First-principles data

gaseous [(TaCl5)2]⁺, doublet, cation of: tantalum pentachloride dimer by ωB97X-D3(BJ) -> Hirshfeld charge on each Ta atom 0.56 e, min. signed Hirshfeld charge on one Cl atom -0.05 e, maximum Cl partial atomic charge (Hirshfeld) 0.02 e, Hirshfeld spin population ρ_spin of each Ta 0.01, lowest Hirshfeld spin population on a single Cl atom 0.00, highest Cl Hirshfeld spin population 0.46